Simulation summary

PBEsol (partly with r²SCAN force constants) + T-matrix and Boltzmann transport gives the B$_{i}$ defect in 4H-SiC [P6$_3$mc] (4H structure, charge state +3, orientationally averaged, electron-phonon scattering not included) (remark: the same calculation in r2SCAN missed its lab check on dopants that give free carriers; the defect's scattering is probably a little low; from a small supercell, whose images affect the defect strongly) a κ$_{ph}$ (T = 300 K, n$_{def}$ = 1 × 10¹⁷ cm⁻³) of 425 W m⁻¹ K⁻¹, a κ$_L$ at 300 K with 1 × 10¹⁸ defects/cm³ of 422 W m⁻¹ K⁻¹, a phonon contribution to the thermal conductivity at 300 K with 1 × 10¹⁹ defects per cm³ of 399 W m⁻¹ K⁻¹, a κ$_{latt}$(300 K) at a defect concentration of 1×10²⁰ cm⁻³ of 307 W m⁻¹ K⁻¹ and a lattice thermal conductivity at 300 K for a defect concentration of 1 × 10²¹ cm⁻³ of 178 W m⁻¹ K⁻¹.

PBEsol (partly with r²SCAN force constants) + T-matrix and Boltzmann transport gives the Sc$_{In}$ defect in ZnInGaO$_4$ [R3m] (ordered structure, neutral defects, concentration 1 × 10²⁰ cm⁻³, directionally averaged) (remark: the same calculation in r2SCAN missed its lab check; the real, disordered material conducts heat much less well) a lattice thermal conductivity at 300 K with a boundary scattering length of 20 nm of 5.25 W m⁻¹ K⁻¹, a lattice thermal conductivity at 300 K with a boundary scattering length of 100 nm of 9.25 W m⁻¹ K⁻¹ and a lattice thermal conductivity at 300 K with a boundary scattering length of 1000 nm of 15.6 W m⁻¹ K⁻¹.